DFT results

compound  case  theory  remark  result
a free-standing (001) film of 6 cation layers cut from polar orthorhombic (Pca21) HfO2  polar axis c, with 1 NH3 taken up on each face per 26 Å² cell, faces named by its polarization as cut  r2SCAN+rVV10  not checked against measurements; the film left that phase as it relaxed, and what it became depends on the search; rough, as the bare film leaves this phase  binding energy per adsorbed NH₃ relative to the pristine film (negative for favorable binding) -1.182 eV
TiN (100), bare  reaction Ru(chd)(CO)3 → Ru(chd)(CO)2* + CO* (Ru(chd)(CO)3 = tricarbonyl(1,3-cyclohexadiene)ruthenium), 1.16 nm² surface unit cell  rev-vdW-DF2//r2SCAN+rVV10  not checked against measurements  annealed-surface reaction energy, separated reactants to adsorbed products -1.01 eV
methylated a-SiO₂ (SiOCH model) with 2.8 Si-CH₃ and 1.4 OH per nm²  pentakis(dimethylamido)tantalum adsorbed, A = 1.45 nm², P = 10 Pa  transition-state theory on r2SCAN+rVV10  not checked against measurements; one patch of a glass that a learned potential made; the slab may have a lower form  log10 θeq of the intact molecule at 250 °C, neglecting reactions -7.4
dissociation of adsorbed RuO(OH) into adsorbed RuO₂ and H on Ru(10-11)  -  harmonic transition-state theory on r2SCAN+rVV10//rev-vdW-DF2  the same calculation in rev-vdW-DF2 missed its lab check on barriers  decadic logarithm of the forward rate coefficient in s⁻¹ at 200 °C 4.5; decadic logarithm of the forward rate coefficient in s⁻¹ at 300 °C 6.0; decadic logarithm of the forward rate coefficient in s⁻¹ at 400 °C 7.1; log10(k_rev/s⁻¹) at 300 °C, per site at unit coverages 1.6